DFT results

| Crystal | Space group | Case | lab value | Functional | Remark | Result |
|---|---|---|---|---|---|---|
| KGdS4 | P4/nbm, no. 125 | - | - | r2SCAN meta-GGA | - | calculated direct band gap 2.05 eV |
| SrS2 | I4/mcm | temperature: 300, carriers: holes, doping: 19 | - | r2SCAN meta-GGA | - | AMSET hole mobility along the second-best axis at room temperature 38 cm2/V·s; ratio of POP to total scattering rate for holes in the pristine crystal at room temperature 98 %; AMSET-calculated mobility at room temperature for a hole concentration of 10¹⁹ cm⁻³ 41 cm2/V·s; hole conductivity σ_p from AMSET (10¹⁹ holes/cm³, 300 K) 65 S/cm; peak p-type ZT at room temperature with an assumed lattice thermal conductivity 0.15; hole deformation potential 2.5 eV |
| NaSnP | P63mc, no. 186 | - | - | optB86b-vdW | - | mass density 3.76 g/cm3; energy relative to competing phases -38 meV per atom |
| Th3Pt5 | P-62m | - | - | r2SCAN meta-GGA | - | magnetic moment 0.00 μB/atom |
| KBe2F5 | P321 | - | - | r2SCAN+rVV10 | - | magnetic moment 0.00 μB/atom |
| Zr5RuSn2 | I4/mcm, no. 140 | - | - | r2SCAN+rVV10 | the magnetic order is undecided | magnetic moment 0.11 μB/atom |
| LiCoTiO4 | Imma, no. 74 | start: r²SCAN | - | GW (G₀W₀@r2SCAN) | - | calculated bandgap 2.40 eV |
| MnVTe2 | R-3m, no. 166 | transition: Néel | - | PBE+U linear response | - | Curie-Weiss temperature from linear response 176 K; magnon bandwidth from linear-response theory 60 meV; spin-wave speed c from linear-response exchange parameters 2.0 km s⁻¹ |
| Zr2CN | R-3m, no. 166 | - | - | isotropic Eliashberg theory in PBEsol | - | isotropic Migdal–Eliashberg critical temperature 1.6 K |
| Ti3IrC2 | P63/mmc, no. 194 | - | - | r2SCAN, from the optical spectrum | - | plasma frequency ω_p of the free electrons 3.49 eV |
| LuRhIr2B2 | Cmmm, no. 65 | - | - | r2SCAN+rVV10 | - | mass density 14.60 g/cm3; energy relative to competing phases 5 meV per atom; cohesive energy 7.11 eV/atom; electronic DOS g(E_F) 0.31 per eV per atom |
| Ca2AgTa3O10 | I-4m2, no. 119 | - | - | r2SCAN meta-GGA | or more | heaviest principal electron mass 50 m₀; largest principal effective mass of holes 50 m₀ |
| CaLuSe2 | I41/amd, no. 141 | - | - | r2SCAN meta-GGA | - | mass density 6.56 g/cm3; cohesive energy 4.89 eV/atom; electronic DOS g(E_F) 0.36 per eV per atom |
| Ba2InTaO6 | Fm-3m | - | - | a calculation of effective masses (r2SCAN on HSE06's structure, without spin-orbit coupling) | - | absolute VBM offset between spin channels 0.00 eV |
| Ni2SbTe2 | P63/mmc | - | - | r2SCAN meta-GGA | - | spectral bandwidth of optical hyperbolicity 0.00 eV; CIE 1976 a,b chroma 0.00; L* 80; color coordinate a* 0.00; CIELAB yellow-blue coordinate b* 0.00; minimum principal-axis plasma energy ħω_p,min 2.01 eV |
| YAgS2 | P-421m, no. 113 | - | - | r2SCAN+rVV10 | - | atomic volume 21.6 Å³/atom |
| BaAu2H | P-6m2, no. 187 | - | - | phonons alone in PBEsol, at 300 K | - | electronic mean free path ℓ at room temperature 15.4 nm |
| TlCdF3 fluoroperovskite | Pm-3m, no. 221 | - | density 7.309 g/cm³ (perovskite (cubic), 298 K, X-ray) | HSE06 hybrid DFT | - | calculated direct band gap 5.52 eV; mass density 7.05 g/cm3; energy relative to competing phases -10 meV per atom |
| HgZn2Cl6 | C2, no. 5 | - | - | r2SCAN+rVV10 | - | mass density 3.94 g/cm3; energy relative to competing phases 31 meV per atom; cohesive energy 2.53 eV/atom |
| CaPtO2 | P4/mmm, no. 123 | - | - | r2SCAN meta-GGA | - | magnetic moment 0.00 μB/atom |
| PbInBr3 | R-3, no. 148 | - | - | BEEF-vdW | - | calculated bandgap 2.60 eV |
| CaMgPd2 | Fm-3m | - | - | r2SCAN meta-GGA | - | spectral bandwidth of optical hyperbolicity 0.00 eV; CIE 1976 a,b chroma 9; L* 82; color coordinate a* 1; CIELAB yellow-blue coordinate b* 9; minimum principal-axis plasma energy ħω_p,min 6.53 eV |
| NbO2I | Pnma, no. 62 | - | - | r2SCAN+rVV10 | - | mass density 5.42 g/cm3; energy relative to competing phases -20 meV per atom; cohesive energy 5.71 eV/atom |
| KMo2SbO8 | P-1, no. 2 | - | - | r2SCAN, averaged at 300 K | - | ⟨m_h*⟩ 1.34 m₀ |